First-principles data

Formula & Case & Functional & Remark & Principal value of A(⁶⁹Ga) closest to zero [MHz] & ⁶⁹Ga A-tensor eigenvalue of intermediate magnitude [MHz] & Principal value of A(⁶⁹Ga) with the greatest magnitude [MHz] \\
\hline
gallium nitride (GaN) & pair made of substitutional Fe on the Ga site and substitutional S on the N site, charge +1, spin 5/2, about C3v symmetry, nucleus: Ga with 3 N at 1.91 Å and 1 S at 2.26 Å, 3.75 Å from the atom with the most spin, mean of 3 alike & hybrid DFT (HSE06) & the isotropic part lacks core polarization & -0.95 & -2.58 & -2.96 \\